DD-r2SCAN gives the point defect Cr_Hf in monoclinic hafnium oxide (M_tot = 1 μ_B at q = +1, M_tot = 2 μ_B at q = 0) (remark: from an extrapolated curve; such values missed their lab check) a reorganization energy in charge state +1, from the optimized geometry of charge state 0 of 1.08 eV and a Huang–Rhys factor for lattice relaxation after the charge-state change 0 → +1, evaluated in charge state +1 of 31. DD-r2SCAN gives Mg on Si's site in beta-Si3N4 in P63/m (net spin 2 μB at charge 0 and 1 μB at charge -1) (remark: from an extrapolated curve; such values missed their lab check) a reorganization energy in charge state 0, from the optimized geometry of charge state -1 of 0.73 eV and a Huang–Rhys factor for lattice relaxation after the charge-state change -1 → 0, evaluated in charge state 0 of 9.9. DD-r2SCAN gives the point defect Pd_Si in 4H-silicon carbide (h configuration on the Si sublattice, M(q = +2) = 0 μ_B, M(q = +1) = 1 μ_B) (remark: such values missed their lab check) a reorganization energy in charge state +2, from the optimized geometry of charge state +1 of 0.27 eV, a Huang–Rhys factor for lattice relaxation after the charge-state change +1 → +2, evaluated in charge state +2 of 4.3, a ħω_eff, charge state q = +2, along the +2/+1 configuration coordinate of 50 meV, a reorganization energy in charge state +1, from the optimized geometry of charge state +2 of 0.29 eV, a Huang–Rhys factor for lattice relaxation after the charge-state change +2 → +1, evaluated in charge state +1 of 4.5 and a ħω_eff, charge state q = +1, along the +2/+1 configuration coordinate of 53 meV. DD-r2SCAN gives the V_O–V_Si center in alpha-quartz silica (M_tot = 0 μ_B at q = +2, M_tot = 1 μ_B at q = +1, metastable state at q = +1) (remark: one charge is never the lowest (negative U); such values missed their lab check) a reorganization energy in charge state +2, from the optimized geometry of charge state +1 of 2.21 eV, a Huang–Rhys factor for lattice relaxation after the charge-state change +1 → +2, evaluated in charge state +2 of 56, a ħω_eff, charge state q = +2, along the +2/+1 configuration coordinate of 35 meV, a reorganization energy in charge state +1, from the optimized geometry of charge state +2 of 2.96 eV, a Huang–Rhys factor for lattice relaxation after the charge-state change +2 → +1, evaluated in charge state +1 of 56 and a ħω_eff, charge state q = +1, along the +2/+1 configuration coordinate of 50 meV. DFT-r2SCAN gives Zn on Si's site next to a vacancy of Si in diamond cubic Si in Fd-3m (net spin 1 μB at charge -1 and 2 μB at charge -2, in a metastable form at charge -2) (remark: it has rearranged away from the named sites; the spin is unsure; one charge would lose its carrier to a band; such values missed their lab check) a reorganization energy in charge state -1, from the optimized geometry of charge state -2 of 0.02 eV, a Huang–Rhys factor for lattice relaxation after the charge-state change -2 → -1, evaluated in charge state -1 of 0.70, a ħω_eff, charge state q = -1, along the -1/-2 configuration coordinate of 27 meV, a reorganization energy in charge state -2, from the optimized geometry of charge state -1 of 0.02 eV, a Huang–Rhys factor for lattice relaxation after the charge-state change -1 → -2, evaluated in charge state -2 of 0.75 and a ħω_eff, charge state q = -2, along the -1/-2 configuration coordinate of 28 meV.